## Mn3CoAl4 (space group P4/mmm)
DFT (LDA) results
density of states within about 0.2 eV of the Fermi level: 0.503 states/eV per atom
spin polarisation near the Fermi level: -29.66 %
largest spin moment on one atom: 2.305 μB